Computed values

ScAg8 in I4/mmm, neutral point defect v_Ag (next to 11 Ag and 1 Sc), 27-atom cell, Ag-rich / PBEsol / E_form 0.90 eV
Ba4SrAu2O8 in I4/mmm, neutral Ba vacancy, 60-atom cell, from the pure elements / r²SCAN+D3(BJ)+SOC (remark: doubtful: it includes the strain energy of another functional's geometry) / E_form 5.90 eV
Ti4Al5 in I4/mmm, neutral point defect He_i, 27-atom cell, Al-rich / PET-OMAD-S (machine-learned potential) / E_form 2.38 eV
Pd4AuAl in C2/m, neutral point defect H_i, 36-atom cell, from the pure elements / LDA (remark: doubtful: it includes the strain energy of another functional's geometry) / E_form -0.41 eV
Co5PtAl6 in Cmmm, neutral point defect Al_Co (site 3 of 3), 36-atom cell, from the pure elements / PBEsol / E_form 1.43 eV
YPdSn in P31m, neutral point defect v_Sn, 27-atom cell, from the pure elements / r²SCAN+SOC / E_form 2.45 eV
Pt2Pd8Sn in P-1, neutral point defect Sn_Pt, 33-atom cell, from the pure elements / HSE06 (remark: doubtful: it includes the strain energy of another functional's geometry) / E_form -2.62 eV
CaPtCuGa2 in I-4m2, neutral point defect Ga_Cu, 25-atom cell, from the pure elements / HSE06 (remark: doubtful: it includes the strain energy of another functional's geometry) / E_form -0.21 eV
Ti3VC2N2 in Cm, neutral point defect B_i, 32-atom cell, from the pure elements / r2SCAN / E_form 2.24 eV
Au12AgIn3 in Amm2, neutral In vacancy (site 2 of 2), 32-atom cell, from the pure elements / r²SCAN+SOC (remark: doubtful: it includes the strain energy of another functional's geometry) / E_form 1.19 eV
In3Ga2P4As in Cm, neutral point defect v_P (site 2 of 4), 30-atom cell, from the pure elements / SCAN+rVV10 (remark: doubtful: it includes the strain energy of another functional's geometry) / E_form 2.99 eV
Ta2WMoSe8 in P1, neutral point defect W_Se (site 5 of 8), 24-atom cell, from the pure elements / rVV10 / E_form 4.19 eV
MgCd2HgS4 in Pm, neutral point defect v_Hg, 32-atom cell, from the pure elements / SOGGA (remark: doubtful: it includes the strain energy of another functional's geometry) / E_form 3.40 eV
Cd4Zn4SSe7 in P3m1, neutral Se vacancy (site 7 of 7), 48-atom cell, from the pure elements / PBEsol / E_form 3.42 eV
Co8Ge3Si5 in R3, neutral point defect Co_Ge, 64-atom cell, from the pure elements / r2SCAN (remark: doubtful: the cells may be in different spin or electronic states, so their differences needn't come from the stated change) / E_form 0.54 eV
SrHgO2 in R-3m, neutral point defect v_Hg, 28-atom cell, from the pure elements / MACE-MPA-0+D3(BJ) (machine-learned potential) / E_form 3.06 eV
Ta2WCo9 in P4/mmm, neutral W vacancy, 48-atom cell, from the pure elements / r2SCAN / E_form 3.42 eV
Zn4S3Se in Cm, neutral point defect v_S (site 5 of 6), 32-atom cell, from the pure elements / PBEsol / E_form 3.78 eV
Ga6P3As2Sb in Cm, neutral point defect v_Ga (site 5 of 6), 36-atom cell, from the pure elements / r2SCAN (remark: doubtful) / E_form 3.25 eV
Ga2AlPSb2 in I-4m2, neutral point defect Ga_Sb, 30-atom cell, from the pure elements / r²SCAN+D3(BJ)-ATM (remark: doubtful: it includes the strain energy of another functional's geometry) / E_form 1.83 eV
PtPd12Bi3 in P4/mmm, neutral point defect v_Pd (site 3 of 5), 32-atom cell, from the pure elements / SevenNet-l3i5 (machine-learned potential) / E_form 0.64 eV
MoVS3Se in P3m1, neutral point defect Va_S (site 3 of 6), 36-atom cell, from the pure elements / rVV10 / E_form 1.71 eV
CdSnAs2 in P-4m2, neutral point defect As_Sn, 32-atom cell, from the pure elements / vdW-DF3-opt2 (remark: doubtful: it includes the strain energy of another functional's geometry) / E_form 1.02 eV
Ga3P2As in C2/m, neutral point defect v_P (next to 1 As and 3 Ga), 36-atom cell, from the pure elements / r2SCAN / E_form 2.67 eV
MgY2ScC in P4/mmm, neutral point defect Mg_Y, 40-atom cell, from the pure elements / r2SCAN / E_form 1.17 eV
Zr2TiSn2Se10 in C2/m, neutral point defect Ti_Zr, 30-atom cell, from the pure elements / rVV10 / E_form 0.74 eV
CoPtGe2 in P21/m, neutral point defect Co_Pt, 32-atom cell, from the pure elements / MS-B86bl (remark: doubtful: it includes the strain energy of another functional's geometry) / E_form 0.98 eV
YLuSc2O6 in R3, neutral point defect Y_i, 40-atom cell, from the pure elements / r2SCAN / E_form 5.17 eV
Ca2IrPt3Al4 in P-4m2, neutral point defect v_Al (site 1 of 3), 30-atom cell, from the pure elements / r2SCAN / E_form 2.21 eV
SrRh4Si3 in P4/mmm, neutral point defect v_Sr, 32-atom cell, from the pure elements / PBEsol / E_form 3.66 eV
Mg2TiIn3S8 in R-3m, neutral S vacancy (next to 3 In and 1 Mg), 28-atom cell, from the pure elements / PBEsol / E_form 2.43 eV
Sc5Al3N8 in P4mm, neutral Al-on-Sc antisite (site 1 of 4), 32-atom cell, from the pure elements / r2SCAN / E_form 2.12 eV